Simulation summary

Calculations on KTlF4 in P3121 with HSE yield a computed band gap of 4.51 eV. Calculations on Ac<sub>2</sub>NiCoO<sub>6</sub> in Fm-3m with r²SCAN yield a formation energy of -2.52 eV/atom. With r²SCAN, we obtain for Mn<sub>7</sub>InO<sub>12</sub> in Im-3 a density of 5.70 g/cm³, an energy above competing phases of 92 meV/atom, a cohesive energy of 4.91 eV/atom and a states at Fermi level of 0.20 per eV per atom. Calculations on NaCoSi<sub>2</sub>O<sub>6</sub> in C2/c with HSE yield a computed least direct gap of 4.17 eV. Calculations on Rb<sub>2</sub>Mn<sub>3</sub>Te<sub>4</sub> in Ibam with GGA-PBE yield a volume of 33.4 Å³/atom. With r2SCAN+U, we obtain for CrTiO<sub>4</sub> in Pmmm (remark: the magnetic order is undecided) a magnetic moment of 0.33 μB/atom. Calculations on Na3BO3 in P-62m with r²SCAN yield a magnetic moment of 0.00 μB/atom. As measured, CuInSe2 (chalcopyrite, I-42d) has a band gap of 1.04 eV (300 K). With HSE, we obtain for CuInSe<sub>2</sub> in P3m1 a computed band gap of 0.63 eV. Calculations on AlSbO<sub>4</sub> in P2<sub>1</sub>2<sub>1</sub>2 with r²SCAN yield a magnetic moment of 0.00 μB/atom. With r²SCAN, we obtain for Ca<sub>2</sub>BiO<sub>4</sub> in Pbam a density of 5.86 g/cm³, an energy above competing phases of 42 meV/atom, a cohesive energy of 4.87 eV/atom and a states at Fermi level of 0.31 per eV per atom. With r²SCAN, we obtain for WOs2Si2 in P-3m1 a formation energy of 0.08 eV/atom. With r2SCAN+rVV10, we obtain for BaP<sub>4</sub> in P4<sub>2</sub>/nmc a volume of 30.1 Å³/atom. With r²SCAN, we obtain for ScVNi2Sb2 in I-42d a density of 7.06 g/cm³, an energy above competing phases of 44 meV/atom, a cohesive energy of 4.43 eV/atom and a states at Fermi level of 0.46 per eV per atom. With r²SCAN, we obtain for LiGePS in Pca2<sub>1</sub> a magnetic moment of 0.00 μB/atom. Calculations on ThCu2P2 in P-3m1 with HSE yield a computed least direct gap of 0.98 eV. With evGW0 from r2SCAN, we obtain for tetragonal gamma-LiAlO<sub>2</sub> a least direct gap by evGW0 of 8.62 eV. With r2SCAN+rVV10, we obtain for SnTaF<sub>7</sub> in P2<sub>1</sub> a density of 5.49 g/cm³, an energy above competing phases of -42 meV/atom and a cohesive energy of 5.18 eV/atom. Calculations on YTh<sub>2</sub>Fe in Cmcm with LDA yield a magnetic moment of 0.00 μB/atom. Calculations on RbAcMg<sub>2</sub>S<sub>4</sub> in R-3m with r2SCAN+rVV10 yield a volume of 27.8 Å³/atom. With GGA-PBE, we obtain for KAuSe in Cmcm a density of 5.37 g/cm³, an energy above competing phases of -40 meV/atom and a cohesive energy of 2.93 eV/atom. With r2SCAN fit to orders, we obtain for NiTiN<sub>2</sub> in I4<sub>1</sub>/amd (transition: Néel) a Curie-Weiss temperature by the fit to orders of -1013 K, a magnon bandwidth by the fit to orders of 303 meV and a magnon speed by the fit to orders of 135.7 km/s. With r2SCAN+U+rVV10, we obtain for CoBrCl in I2<sub>1</sub>2<sub>1</sub>2<sub>1</sub> a density of 3.63 g/cm³ and an energy above competing phases of 62 meV/atom. With BEEF-vdW, we obtain for Na5NiS4 in I-42m a volume of 23.8 Å³/atom. Calculations on CsFeSe<sub>2</sub> in C2/c (transition: Néel) with r2SCAN+rVV10 fit to orders yield a Curie-Weiss temperature by the fit to orders of -2538 K.